VSe5 (Cmcm)
functional: rVV10
spin polarization P close to the Fermi level: 52.90 %
maximum local spin moment: 1.108 Bohr magnetons

Ni3Cu4 (I4/mmm), neutral Cu vacancy (site 2 of 2), 35-atom cell
functional: r2SCAN+rVV10
remark: doubtful
spin polarization P close to the Fermi level: -43.13 %
net spin magnetization integrated over the cell: 7.329 Bohr magnetons